Calculated properties

formula, symmetry, case, functional, remark, result
alpha-quartz silica, P3₂21, "Ga–S complex (Ga_Si–S_O), ground-state configuration in each charge state", DD-r²SCAN, the supercell may bias an open shell's anisotropy; not checked against measurements, "formation energy sensitivity to equibiaxial tensile strain in the (001) plane for the defect with charge 0, ∂E_form/∂ε -108 meV/%; strain derivative of the defect formation energy for uniaxial stress along [100] (tensile strain positive), charge state 0, minimum over defect orientations -88 meV/%; strain derivative of the defect formation energy for uniaxial stress along [100] (tensile strain positive), charge state 0, maximum over defect orientations -4 meV/%"
c-silicon, -, "N–S complex (N_Si–S_Si), charge 0, spin 1/2, about C3v symmetry, nucleus: S with 3 Si at 2.31 Å, part of the defect, 2.31 Å from the atom with the most spin", DD-PBE0 on HSE06 geometries, the cell is far too small for this state; sensitive to the k-mesh, ³³S NQCC 24.9 MHz; spin density integrated over the atom's Voronoi cell 0.028 electrons
F⁻-induced Mo–O bond scission in the MoO₃ model cluster MoO₂(OH)-OMoO₂OH in water, -, "6 additional explicit water molecules, 1 M etchant, pathway in which the metal first binds the incoming group", B3LYP-D4/C-PCM, "this method missed its lab check; rough, as its top isn't a saddle; the metal has fewer neighbors than in many solids, so may react far more easily than its film; the metal may hold too few waters; ωB97M-V's barriers on metals are below measured ones; forms with a further bridge, which can be much lower, were left out", Gibbs free energy at 25 °C of the upper point relative to the lower point (points taken from the ωB97M-V barrier) 30.6 kJ/mol
Si₀.₅Ge₀.₅(100)-(2×1) slab with every dimer atom bonded to a single F, -, "etch step F(g) → F (on its neighbour Si), with the surface's Si-Si parted (the first reaction of F• near the Ge-Si back bond of (*Ge)(*Si)(*SiF)GeF), near the site: one Si atom starts bonded to Si at 2.34, Si at 2.37, Si at 2.37, Ge at 2.40 Å, 1.22 nm² cell", rev-vdW-DF2//r²SCAN+rVV10, r2SCAN+rVV10 missed its lab check on barriers; a barrierless path may exist; a lower path may exist; another bond may react more easily; one random arrangement of the alloy; semilocal DFT tends to lower or remove radicals' barriers; the etchant has already bound at the start; the saddle may be that of another motion, activation energy referenced to the starting configuration of the path 0.45 eV; energy of the TS referenced to the separated reactants -3.17 eV
IrH(CO)4 adsorbed on Ir(111) precovered with 7.4 O per nm², -, 1.61 nm² cell, rev-vdW-DF2, this method missed its lab check on clean surfaces; an adsorbed state may be short-lived, Ead (negative = bound) -1.89 eV
reaction Co(EtCp)2(g) + H2(g) + 2 SiH4(g) → CoSi2(s) + 7 C2H4(g), -, -, ωB97M-V with measured sublimation enthalpies and rev-vdW-DF2's formation energy of the solid, this method missed its lab check, enthalpy of reaction at 298 K -0.25 eV
shorted metal-ferroelectric-metal structure of Pca2_1 Hf₀.₅Zr₀.₅O₂(001) with W(110) as top and bottom electrodes, -, "8 cation planes thick, ordered alloy, bcc W strained to fit the film, abrupt single-domain model, polarization counted from cubic fluorite, with Ti in place of the metal of the electrode's first plane at its top interface, polarized away from the top interface, planes counted from the interface that the polarization points away from", r²SCAN+rVV10, not checked against measurements, layer-averaged cation Bader charge (cation layer 7) 2.66 e; layer-averaged cation Bader charge (cation layer 8) 2.27 e
titanium monosilicide, Pnma, "one S atom captured by the Si monovacancy, S coordination: 7 Ti + 2 Si, vacancy E_f included, S ref.: H₂S with H₂ evolved, Si ref.: pure element", PBEsol on rescaled r²SCAN geometries, not checked against measurements, dissolution energy neglecting zero-point vibrations 0.37 eV; solution energy including r2SCAN zero-point energy 0.29 eV
a-InGaZnO (In:Ga:Zn = 1:3:2) with one O atom replaced by F, -, -, DFT (r2SCAN), a learned potential made the glass; not checked against measurements; a lower hop is often missed; one hop doesn't show how mobile it is; the sites that gave a value needn't be typical, site-to-site standard deviation of the lowest single-hop migration barrier of F in charge state +1 0.47 eV
baddeleyite-type hafnium oxide, -, "Lu–Lu complex (Lu_Hf–Lu_Hf), total magnetization (μB): 1 for q = +1, 0 for q = 0", DD-r²SCAN, from an extrapolated curve; such values missed their lab check, "lattice relaxation energy in charge state +1, starting from the relaxed structure of charge state 0 1.18 eV; mean number of phonons emitted (Huang–Rhys factor) on relaxing in charge state +1 from the charge 0 geometry 39"
gaseous Sc(iPr)Cl2, -, name: dichloro(isopropyl)scandium, binary-encounter-Bethe (BEB) theory on G0W0 levels//ωB97X-D3(BJ), not checked against measurements, total electron ionization cross section at 10 eV 0.156 Å²; total electron ionization cross section at 12 eV 0.662 Å²; total electron ionization cross section at 15 eV 3.23 Å²; total electron ionization cross section at 20 eV 7.87 Å²; total electron ionization cross section at 30 eV 14.1 Å²; total electron ionization cross section at 50 eV 18.8 Å²
am-InGaZnO₄, -, "O atom (bonded to 2 In and 1 Ga; 3.11 Å from the defect) at an O vacancy with one H 2.3 Å away (charge +1; as H on metal; the missing O was bonded to 1 In, 1 Ga and 2 Zn; the metals nearest to the vacant site are Ga at 2.0 Å, Zn at 2.2 Å, Zn at 2.4 Å, In at 3.0 Å and Ga at 3.1 Å)", HSE06 on r²SCAN geometries, such values missed their lab check; a learned potential made the glass, nuclear quadrupole coupling constant C_Q of ¹⁷O 4.32 MHz